{"compound": "(111)-oriented bixbyite Y2O3 with a bare surface", "system": "surface Y atom (bonded to 5 O, and to 2 F of the adsorbate; 0.8 Å below the adsorbate-free surface's top heavy atom) beside reacted MoF6 (split into F5Mo (on O and Y) and F (on Y)), adsorbed at an areal density of 0.52/nm²", "method": "HSE06 ΔSCF on r²SCAN+rVV10 geometries", "remark": "its lab check passed, but had no case like this; other products may be lower; less sure for a transition metal in a compound", "Y 3d5/2 core-level shift with respect to the substrate line [eV]": 0.47}